{"formula": "spinel magnesium orthosilicate", "xc": "HSE06", "lattice thermal conductivity in its best direction at 300 K by the Boltzmann equation in HSE06 [W/(m K)]": 30.25}